Compound	Space group	Method	Result
iron nickel germanide FeNi$_{12}$Ge$_{3}$	P4/mmm	r²SCAN	nearest neighbours (Fe–Ni) 2.47 Å; nearest neighbours (Ni–Ni) 2.47 Å; nearest neighbours (Ni–Ge) 2.50 Å
niobium tungsten boride NbWB$_{2}$	Amm2	r²SCAN	field gradient Vzz (Nb) 0.92 ×10²¹ V/m²; field gradient's asymmetry (Nb) 0.28; quadrupole coupling size (Nb) 7.09 MHz; highest NQR line (Nb) 1.17 MHz; field gradient Vzz (W) -7.05 ×10²¹ V/m²; field gradient's asymmetry (W) 0.77
La-Rh-Zn-Sn compound La$_{2}$Rh$_{5}$Zn$_{2}$Sn	P4/mbm	r²SCAN	unscreened plasma energy of free electrons 3.78 eV; least unscreened plasma energy over polarisations 3.03 eV; lowest plasmon 11.35 eV; sunlight absorbed by an opaque piece 46 %; daylight through a 10 nm film 25 %; width of hyperbolic range 0.00 eV
francium rubidium scandium iodide Fr$_{2}$RbScI$_{6}$	Fm-3m	r2SCAN+rVV10	field gradient Vzz (Fr) 0.00 ×10²¹ V/m²; field gradient Vzz (Rb) 0.00 ×10²¹ V/m²; field gradient Vzz (Sc) 0.00 ×10²¹ V/m²; field gradient Vzz (I) 16.5 ×10²¹ V/m²; field gradient's asymmetry (I) 0.00; quadrupole coupling size (I) 274 MHz